Computed values

* hexagonal AlN in P6<sub>3</sub>/mmc, hexagonal: PBE+D3(BJ) modulus of rigidity (Hill average) 196.4 GPa, polycrystalline Young's modulus (Hill) 466.3 GPa, E − E<sub>ZB</sub> 235.5 meV atom⁻¹, isotropic Poisson ratio (VRH) 0.187, speed of sound (longitudinal, polycrystalline) 11.21 km/s [observed: AlN (P63mc): shear modulus 126 GPa (ceramic, hot-pressed), Poisson's ratio 0.25 (ceramic, hot-pressed), longitudinal speed of sound 10.7 km/s (ceramic, density 3.23 g/cm3); AlN (phase not stated): Young's modulus 310 GPa (ceramic, liquid-phase sintered)]
* AgLiS in Cmcm: PET-OMat-S (machine-learned potential) (remark: doubtful: it relaxed to a cell whose proportions differ from the given one's by over 8%) atomic volume 20.2 Å³/atom
* monoclinic LiBi<sub>2</sub>NbO<sub>6</sub> in Pm, monoclinic: DFT (PBEsol) smallest first-neighbour distance of lithium 1.963 Å, d<sub>max</sub> from Li to its first coordination shell 2.149 Å
* ilmenite MgSnO<sub>3</sub>, at a pressure of 3 GPa: DFT (PBE) computed bandgap energy 2.70 eV [observed: MgSnO3 (phase not stated): optical gap 3.38 eV (film, direct allowed, spray-deposited from 1:1 Mg:Sn solution, annealed at 500 C, Tauc plot)]
* orthorhombic NaTiSSe in Pmm2, orthorhombic: PET-OMat-S (machine-learned potential) atomic volume 27.1 Å³/atom
* monoclinic TaPtAs<sub>2</sub>Br<sub>2</sub> in Pm, monoclinic: PBE+D3(BJ) smallest first-neighbour distance of tantalum 2.609 Å, d<sub>max</sub> from Ta to its first coordination shell 2.865 Å
* monoclinic Zr<sub>6</sub>Au<sub>2</sub>Cu in C2/m, monoclinic, [010]–[100] shear strain: +3.6%: DFT (PBE) computed bandgap energy 0.00 eV
* monoclinic PbSi<sub>5</sub>C<sub>5</sub>Sn in Cm, monoclinic: DFT (PBE) (remark: doubtful) electronic DOS in a window of about ±0.4 eV centered on the Fermi energy 0.230 states/eV per atom